| crystal | case | method | remark | result |
|---|---|---|---|---|
| amorphous HfO₂ with 6.7 OH/nm² | reaction O-H* + InCp → O-In* + CpH (InCp = (cyclopentadienyl)indium), supercell area 1.19 nm², p_gas = 10 Pa | transition-state theory on r2SCAN+rVV10 | not checked against measurements; one patch of a glass that a learned potential made | Arrhenius activation energy of desorption of the gaseous product (250 °C) 0.36 eV; log10 of the prefactor of desorption of the gaseous product in s⁻¹ (250 °C) 16.0; log10 of the rate constant of desorption of the gaseous product in s⁻¹ (250 °C) 12.5 |
| Mo(110) + (2×1)-O(3-fold hollow) at θ = 1/2 | reaction [C4H9S]* + MoCl5 → Cl* + [C4H9S]MoCl4 at a full inhibitor layer of butanethiol (bound by BuSH → C4H9S* + ½ H2; 5.0 per nm²), supercell area 1.82 nm², p_gas = 10 Pa | transition-state theory on optB88-vdW//r2SCAN+rVV10 | not checked against measurements; each molecule is taken to wait as the bound ion; the separated products may be too high; with estimated vibrations | Arrhenius activation energy of desorption of the gaseous product (400 °C) 1.51 eV; log10 of the rate constant of desorption of the gaseous product in s⁻¹ (400 °C) 8.2 |
| pristine W(110) | reaction [C3H4F3S]* + HfCl4 → Cl* + [C3H4F3S]HfCl3 at a full inhibitor layer of CF3C2H4SH (bound by CF3C2H4SH → C3H4SF3* + ½ H2; 6.1 per nm²), less one molecule per cell,, supercell area 1.48 nm², p_gas = 10 Pa | transition-state theory on r2SCAN+rVV10 | not checked against measurements; the reference layer relaxed to a lower form; with estimated vibrations | Arrhenius activation energy of desorption of the gaseous product (250 °C) 1.58 eV; log10 of the prefactor of desorption of the gaseous product in s⁻¹ (250 °C) 20.6; log10 of the rate constant of desorption of the gaseous product in s⁻¹ (250 °C) 5.4 |
| 2×1 reconstruction of Si(100) with one NH₂ and one H coadsorbed on each dimer and NH₂ at the same end of every dimer in a row | reaction N-H* + MoCl5 → N-MoCl4* + HCl, supercell area 1.18 nm², p_gas = 10 Pa | transition-state theory on HSE06-D3(BJ)//r2SCAN+rVV10 | not checked against measurements; its electronic state is in doubt; other bonds change too; the adsorbed by-product has given its proton to another atom | Arrhenius activation energy of desorption of the gaseous product (250 °C) 1.34 eV; log10 of the rate constant of desorption of the gaseous product in s⁻¹ (250 °C) 3.5 |